First-principles data

Ti₂O₆P (#12) | r2SCAN+U shifted to the HSE06 gap | theoretical absorption onset energy minus bandgap 0.22 eV | photon energy at which the direct absorption coefficient reaches 10 μm⁻¹ 2.18 eV | coefficient of direct absorption for 589 nm light 0.00 per μm | theoretical maximum power conversion efficiency of a 0.5 μm thick solar cell from direct absorption 16.8 %
Ag2AsS2 (Pc) | r2SCAN shifted to the HSE06 gap | theoretical absorption onset energy minus bandgap 0.44 eV | photon energy at which the direct absorption coefficient reaches 10 μm⁻¹ 2.55 eV | coefficient of direct absorption for 589 nm light 4.1 per μm | theoretical maximum power conversion efficiency of a 0.5 μm thick solar cell from direct absorption 21.9 %
PbCsI₂Cl (#123) | r2SCAN shifted to the HSE06 gap + spin-orbit coupling | theoretical absorption onset energy minus bandgap 0.15 eV | photon energy at which the direct absorption coefficient reaches 10 μm⁻¹ 2.10 eV | coefficient of direct absorption for 589 nm light 10 per μm | theoretical maximum power conversion efficiency of a 0.5 μm thick solar cell from direct absorption 21.0 %
potassium europium tantalum phosphide (K₅EuTaP₄) (#9) | r2SCAN+rVV10 shifted to the HSE06 gap | theoretical absorption onset energy minus bandgap 0.09 eV | photon energy at which the direct absorption coefficient reaches 10 μm⁻¹ 1.93 eV | coefficient of direct absorption for 589 nm light 6.6 per μm | theoretical maximum power conversion efficiency of a 0.5 μm thick solar cell from direct absorption 24.5 %
lithium uranium sulfide (Li₂US₄) (#74) | r2SCAN shifted to the HSE06 gap | theoretical absorption onset energy minus bandgap 0.16 eV | photon energy at which the direct absorption coefficient reaches 10 μm⁻¹ 1.83 eV | theoretical maximum power conversion efficiency of a 0.5 μm thick solar cell from direct absorption 25.1 %
lithium strontium copper nitride (Li₂SrCu₂N₂) (#141) | r2SCAN shifted to the HSE06 gap | theoretical absorption onset energy minus bandgap 0.20 eV | photon energy at which the direct absorption coefficient reaches 10 μm⁻¹ 1.31 eV | coefficient of direct absorption for 589 nm light 20 per μm | theoretical maximum power conversion efficiency of a 0.5 μm thick solar cell from direct absorption 25.1 %
barium strontium calcium telluride (Ba₃SrCa₂Te₆) (#12) | r2SCAN+rVV10 shifted to the HSE06 gap | theoretical absorption onset energy minus bandgap 0.66 eV | photon energy at which the direct absorption coefficient reaches 10 μm⁻¹ 3.02 eV | coefficient of direct absorption for 589 nm light 0.00 per μm | theoretical maximum power conversion efficiency of a 0.5 μm thick solar cell from direct absorption 4.7 %
AlPo (P63/mmc) | r2SCAN+rVV10 shifted to the HSE06 gap | theoretical absorption onset energy minus bandgap 0.69 eV | photon energy at which the direct absorption coefficient reaches 10 μm⁻¹ 2.62 eV | coefficient of direct absorption for 589 nm light 2.2 per μm | theoretical maximum power conversion efficiency of a 0.5 μm thick solar cell from direct absorption 21.2 %
LiAcTh2N4 (Cmcm) | r2SCAN shifted to the HSE06 gap + spin-orbit coupling | theoretical absorption onset energy minus bandgap 0.82 eV | photon energy at which the direct absorption coefficient reaches 10 μm⁻¹ 3.29 eV | coefficient of direct absorption for 589 nm light 1.5 per μm | theoretical maximum power conversion efficiency of a 0.5 μm thick solar cell from direct absorption 13.7 %
cesium copper sulfide (CsCuS₆) (#2) | r2SCAN+rVV10 shifted to the HSE06 gap | theoretical absorption onset energy minus bandgap 0.23 eV | photon energy at which the direct absorption coefficient reaches 10 μm⁻¹ 2.84 eV | coefficient of direct absorption for 589 nm light 1.1 per μm | theoretical maximum power conversion efficiency of a 0.5 μm thick solar cell from direct absorption 16.8 %
Sm5Ru2O12 (C2/m) | r2SCAN shifted to the HSE06 gap (remark: 4f levels left out) | theoretical absorption onset energy minus bandgap 0.07 eV | photon energy at which the direct absorption coefficient reaches 10 μm⁻¹ 2.23 eV | coefficient of direct absorption for 589 nm light 0.00 per μm | theoretical maximum power conversion efficiency of a 0.5 μm thick solar cell from direct absorption 17.7 %
Ba6BiP3 (P21/m) | r2SCAN shifted to the HSE06 gap + spin-orbit coupling | theoretical absorption onset energy minus bandgap 0.10 eV | photon energy at which the direct absorption coefficient reaches 10 μm⁻¹ 1.92 eV | coefficient of direct absorption for 589 nm light 13 per μm | theoretical maximum power conversion efficiency of a 0.5 μm thick solar cell from direct absorption 24.3 %
strontium platinum antimonide (Sr₃PtSb₂) (#62) | r2SCAN shifted to the HSE06 gap + spin-orbit coupling | theoretical absorption onset energy minus bandgap 0.15 eV | photon energy at which the direct absorption coefficient reaches 10 μm⁻¹ 1.39 eV | coefficient of direct absorption for 589 nm light 27 per μm | theoretical maximum power conversion efficiency of a 0.5 μm thick solar cell from direct absorption 9.5 %
lanthanum copper oxide (La₃CuO₆) (#10) | r2SCAN shifted to the HSE06 gap | theoretical absorption onset energy minus bandgap 0.30 eV | photon energy at which the direct absorption coefficient reaches 10 μm⁻¹ 3.10 eV | coefficient of direct absorption for 589 nm light 0.00 per μm | theoretical maximum power conversion efficiency of a 0.5 μm thick solar cell from direct absorption 8.6 %
Ag₂BaTe₂Se₆ (#2) | r2SCAN+rVV10 shifted to the HSE06 gap | theoretical absorption onset energy minus bandgap 0.44 eV | photon energy at which the direct absorption coefficient reaches 10 μm⁻¹ 1.62 eV | coefficient of direct absorption for 589 nm light 58 per μm | theoretical maximum power conversion efficiency of a 0.5 μm thick solar cell from direct absorption 20.6 %
C₁₂H₁₀Cl₂N₂Zn (#2) | r2SCAN+rVV10 shifted to the HSE06 gap | theoretical absorption onset energy minus bandgap 0.12 eV | photon energy at which the direct absorption coefficient reaches 10 μm⁻¹ 3.04 eV | coefficient of direct absorption for 589 nm light 0.00 per μm | theoretical maximum power conversion efficiency of a 0.5 μm thick solar cell from direct absorption 4.7 %
ZrS3 (P21/m) | r2SCAN+rVV10 shifted to the HSE06 gap | theoretical absorption onset energy minus bandgap 0.37 eV | photon energy at which the direct absorption coefficient reaches 10 μm⁻¹ 2.58 eV | coefficient of direct absorption for 589 nm light 0.031 per μm | theoretical maximum power conversion efficiency of a 0.5 μm thick solar cell from direct absorption 13.6 %
LiAcPuO5 (C2/c) | r2SCAN shifted to the HSE06 gap | theoretical absorption onset energy minus bandgap 0.07 eV | photon energy at which the direct absorption coefficient reaches 10 μm⁻¹ 2.84 eV | coefficient of direct absorption for 589 nm light 0.00 per μm | theoretical maximum power conversion efficiency of a 0.5 μm thick solar cell from direct absorption 5.7 %
Sr2PtSnO6 (P21/c) | r2SCAN shifted to the HSE06 gap | theoretical absorption onset energy minus bandgap 0.53 eV | photon energy at which the direct absorption coefficient reaches 10 μm⁻¹ 2.92 eV | coefficient of direct absorption for 589 nm light 0.00 per μm | theoretical maximum power conversion efficiency of a 0.5 μm thick solar cell from direct absorption 9.2 %
Ag2FeInO4 (P-3m1) | r2SCAN+U shifted to the HSE06 gap | theoretical absorption onset energy minus bandgap 0.75 eV | photon energy at which the direct absorption coefficient reaches 10 μm⁻¹ 3.55 eV | coefficient of direct absorption for 589 nm light 0.00 per μm | theoretical maximum power conversion efficiency of a 0.5 μm thick solar cell from direct absorption 6.9 %
strontium europium titanium oxide (SrEu₂Ti₂O₇) (#139) | r2SCAN shifted to the HSE06 gap | theoretical absorption onset energy minus bandgap 0.18 eV | photon energy at which the direct absorption coefficient reaches 10 μm⁻¹ 0.88 eV | coefficient of direct absorption for 589 nm light 14 per μm | theoretical maximum power conversion efficiency of a 0.5 μm thick solar cell from direct absorption 16.6 %
LaMgGeF (P4/nmm) | r2SCAN shifted to the HSE06 gap | theoretical absorption onset energy minus bandgap 0.17 eV | photon energy at which the direct absorption coefficient reaches 10 μm⁻¹ 1.50 eV | coefficient of direct absorption for 589 nm light 38 per μm | theoretical maximum power conversion efficiency of a 0.5 μm thick solar cell from direct absorption 9.5 %
plutonium technetium fluoride (PuTcF₇) (#4) | r2SCAN shifted to the HSE06 gap | theoretical absorption onset energy minus bandgap 0.01 eV | photon energy at which the direct absorption coefficient reaches 10 μm⁻¹ 2.39 eV | coefficient of direct absorption for 589 nm light 0.00 per μm | theoretical maximum power conversion efficiency of a 0.5 μm thick solar cell from direct absorption 17.6 %
strontium aluminum osmium oxide (SrAlOsO₅) (#15) | r2SCAN shifted to the HSE06 gap | theoretical absorption onset energy minus bandgap 0.20 eV | photon energy at which the direct absorption coefficient reaches 10 μm⁻¹ 2.72 eV | coefficient of direct absorption for 589 nm light 0.00 per μm | theoretical maximum power conversion efficiency of a 0.5 μm thick solar cell from direct absorption 8.0 %
Pb₃Sb₂Te₂S₄ (#166) | r2SCAN+rVV10 shifted to the HSE06 gap | theoretical absorption onset energy minus bandgap 0.55 eV | photon energy at which the direct absorption coefficient reaches 10 μm⁻¹ 1.64 eV | coefficient of direct absorption for 589 nm light 28 per μm | theoretical maximum power conversion efficiency of a 0.5 μm thick solar cell from direct absorption 14.5 %
titanium cobalt rhodium antimonide (Ti₂CoRhSb₂) (#6) | r2SCAN shifted to the HSE06 gap | theoretical absorption onset energy minus bandgap 0.69 eV | photon energy at which the direct absorption coefficient reaches 10 μm⁻¹ 2.05 eV | coefficient of direct absorption for 589 nm light 15 per μm | theoretical maximum power conversion efficiency of a 0.5 μm thick solar cell from direct absorption 16.2 %
potassium cerium sulfide (K₂Ce₂S₅) (#64) | r2SCAN+rVV10 shifted to the HSE06 gap | theoretical absorption onset energy minus bandgap 0.00 eV | photon energy at which the direct absorption coefficient reaches 10 μm⁻¹ 1.61 eV | coefficient of direct absorption for 589 nm light 32 per μm | theoretical maximum power conversion efficiency of a 0.5 μm thick solar cell from direct absorption 32.5 %
3R-molybdenum ditelluride | r2SCAN+rVV10 shifted to the HSE06 gap | theoretical absorption onset energy minus bandgap 0.24 eV | photon energy at which the direct absorption coefficient reaches 10 μm⁻¹ 1.51 eV | coefficient of direct absorption for 589 nm light 28 per μm | theoretical maximum power conversion efficiency of a 0.5 μm thick solar cell from direct absorption 25.7 %
PuTlGeS₃ (#11) | r2SCAN+rVV10 shifted to the HSE06 gap | theoretical absorption onset energy minus bandgap 0.32 eV | photon energy at which the direct absorption coefficient reaches 10 μm⁻¹ 2.58 eV | coefficient of direct absorption for 589 nm light 4.9 per μm | theoretical maximum power conversion efficiency of a 0.5 μm thick solar cell from direct absorption 21.5 %
bismuth copper platinum selenide (BiCuPtSe₃) (#19) | r2SCAN shifted to the HSE06 gap | theoretical absorption onset energy minus bandgap 0.13 eV | photon energy at which the direct absorption coefficient reaches 10 μm⁻¹ 1.37 eV | coefficient of direct absorption for 589 nm light 52 per μm | theoretical maximum power conversion efficiency of a 0.5 μm thick solar cell from direct absorption 27.3 %
zinc cobalt iron oxide (Zn₃CoFe₈O₁₆) (#115) | r2SCAN+U shifted to the HSE06 gap | theoretical absorption onset energy minus bandgap 0.90 eV | photon energy at which the direct absorption coefficient reaches 10 μm⁻¹ 3.61 eV | coefficient of direct absorption for 589 nm light 0.00 per μm | theoretical maximum power conversion efficiency of a 0.5 μm thick solar cell from direct absorption 4.9 %
CrTiP₃O₁₂ (#1) | r2SCAN+U shifted to the HSE06 gap | theoretical absorption onset energy minus bandgap 0.04 eV | photon energy at which the direct absorption coefficient reaches 10 μm⁻¹ 1.33 eV | coefficient of direct absorption for 589 nm light 31 per μm | theoretical maximum power conversion efficiency of a 0.5 μm thick solar cell from direct absorption 30.7 %